DFT results

Task: estimate the r2SCAN result for trigonal Al$_{3}$GaB$_{2}$As$_{6}$ in P3m1, No. 156.
Answer: hole mass (harmonic mean over directions) 0.227 m_e

Task: estimate the PET-OMat-S (machine-learned potential) result for monoclinic In$_{3}$BN$_{2}$P$_{2}$ in Pm, No. 6.
Answer: formation energy -0.02 eV per atom

Task: estimate the r2SCAN result for tetragonal GaCu$_{2}$Au$_{4}$ in I4/mmm, No. 139.
Answer: formation energy -0.06 eV per atom

Task: estimate the SevenNet-0 (machine-learned potential) result for trigonal K$_{2}$Rb$_{3}$CsAs$_{2}$ in P3m1, No. 156 (+1% uniaxial deformation along [0001]).
Answer: energy relative to the unstrained cell 0.179 meV/atom and uniaxial stress, positive in tension 0.124 GPa

Q: What does HSE06 give for orthorhombic Au$_{2}$CsF$_{3}$ in Immm, No. 71 (cell parameters taken from CsAg$_{2}$F$_{3}$)?
A: The lowest optical phonon at the zone centre (negative if imaginary) is -74.79 cm⁻¹.

Q: What does PBEsol give for LiMgH3 in R3c?
A: The calculated smallest direct gap is 4.166 eV.

Q: What does evGW0@r²SCAN give for HgMg5S3Se3 in P3m1?
A: The calculated band gap is 2.61 eV.

Q: What does LDA give for SnZnTe2 in P3m1 (remark: without LO-TO splitting)?
A: The highest zone-center phonon is 231 cm⁻¹.